First-principles data

r2SCAN with HSE06 band edges predicts that an As dopant on an Al site (As_Al) in Al7ScN8 (#8) (ordered alloy, Wyckoff position 2a, coordinated by 4 N at an average distance of 1.91 Å) (remark: a charge may not be stable; an unsure finite-size correction; the host's gap may be too narrow) has a (2−/3−) defect level above the top of the valence band of 5.24 eV, a (2−/3−) defect level below the bottom of the conduction band of 0.10 eV, a (3−/4−) defect level above the top of the valence band of 5.26 eV and a (3−/4−) defect level below the bottom of the conduction band of 0.08 eV.

G₀W₀@r2SCAN + r2SCAN+rVV10 relaxation energies predicts that interstitial Ni (Ni_i) in greenockite (cadmium(II) sulfide) (remark: a lower state may be missing; less sure for a partly filled d or f shell; not converged with the cell's size; not checked against measurements) has a (+/0) defect level above the top of the valence band of 2.35 eV.

hybrid DFT (HSE06) gives a C dopant on a Te site (C_Te) in 2H-molybdenum(IV) telluride (remark: a less sure level) an acceptor ionization energy (0/−) of 0.79 eV and a (0/−) defect level below the bottom of the conduction band of 0.42 eV.

DD-r2SCAN predicts that a Re dopant on a Ga site (Re_Ga) in wurtzite gallium mononitride (spin-polarized, total moment 2 μB at charge state +2 and 1 μB at charge state +1) has a (2+/+) defect level above the top of the valence band of 2.31 eV and a (2+/+) defect level below the bottom of the conduction band of 1.38 eV.

G₀W₀@r2SCAN + r2SCAN relaxation energies gives a Mn substitutional in cubic diamond (C) (remark: less sure for a partly filled d or f shell; the host's gap may be too narrow; not converged with the cell's size; not checked against measurements) an acceptor ionization energy (0/−) of 3.46 eV.

DD-RSH-CAM predicts that interstitial O in h-BN (P63/mmc) (remark: a lower state may be missing; this method missed its lab check) has an acceptor ionization energy (0/−) of 3.32 eV, a (0/−) defect level below the bottom of the conduction band of 3.41 eV, a (−/2−) defect level above the top of the valence band of 3.68 eV and a (−/2−) defect level below the bottom of the conduction band of 3.05 eV.

hybrid DFT (HSE06) predicts that interstitial Be (Be_i) in diamond cubic elemental silicon (#227) (spin-polarized, total moment 0 μB at charge state +2 and 1 μB at charge state +1) has a (2+/+) defect level above the top of the valence band of 0.40 eV and a (2+/+) defect level below the bottom of the conduction band of 0.73 eV.

DD-RSH-CAM predicts that interstitial P (P_i) in 2H-tungsten(IV) selenide (remark: a lower state may be missing; this method missed its lab check) has an acceptor ionization energy (0/−) of 0.41 eV and a (0/−) defect level below the bottom of the conduction band of 1.10 eV.